Computed values

LDA run on zirconium-doped wurtzite ZnO (2.08% of the cation sites) with 2.08% compensating cation vacancies, unstressed, disorder represented by a single Zn46ZrO48 quasirandom cell (remark: not checked against measurements) finished: longitudinal wave velocity along the c axis at constant electric displacement = 6.30 km/s
LDA run on lanthanum-doped wurtzite Zn0.67Mg0.33O (4.17% of the cation sites) with 2.08% compensating cation vacancies, unstressed, disorder represented by a single Zn29Mg16La2O48 quasirandom cell (remark: not checked against measurements) finished: longitudinal wave velocity along the c axis at constant electric displacement = 6.39 km/s